Computed values

DFT (r2SCAN) gives a (001)-oriented PtSrP surface (space group P2_1/c) a vacuum work function of 3.11 eV. DFT (r2SCAN) gives Cu4CsTeSe2 (space group P4/nmm) a volume per atom of 21.4 A^3/atom.